First-principles data

According to HISS, a near-interface dangling-bond defect on a C atom bonded to three Si atoms, in SiO₂ on the polar (0001)/(000-1) surfaces of 4H-SiC (0.8 Å into the 4H-SiC from interface 2, the C face, (000-1), of 4H-SiC against SiO2, total charge 0, reaction: C-H + HF → C-F + H2) (remark: one path at one site in one model; not checked against measurements) has an energy of the initial state with respect to a lone neutral passivated site and a free HF molecule of -0.11 eV, a ΔETS relative to a lone neutral passivated DB and HF gas of 5.28 eV, a final-state energy relative to the isolated neutral passivated site and gas-phase HF of 2.19 eV and a reaction energy for infinitely separated reactants and products of 2.11 eV.